PBEsol on HSE06 geometries predicts that N on O's site next to N on O's site in β-Ga2O3 (space group C2/m) (charge +1, spin 1/2, on the O site with 3 Ga at a mean 1.87 Å and the O site with 3 Ga at a mean 1.87 Å, about C2h symmetry, nucleus: Ga with 6 O at 1.93 to 2.08 Å, 3.74 Å from the atom with the most spin, mean of 4 alike) (remark: this charge is never the stable one; the isotropic part lacks core polarization) has an isotropic ⁶⁹Ga hyperfine coupling a of -4.60 MHz and an axial ⁶⁹Ga hyperfine coupling b (A∥ = a + 2b) of 0.45 MHz.
DD-PBE0 on HSE06 geometries gives a complex of the N vacancy and P at the N position (VN–PN) in gallium mononitride (GaN) (charge 0, spin 1/2, about Cs symmetry, nucleus: Ga with 4 N at 1.94 to 1.96 Å, 5.57 Å from the atom with the most spin, mean of 2 alike) (remark: the isotropic part lacks core polarization) an isotropic ⁶⁹Ga hyperfine coupling a of 37.8 MHz and an axial ⁶⁹Ga hyperfine coupling b (A∥ = a + 2b) of 1.78 MHz.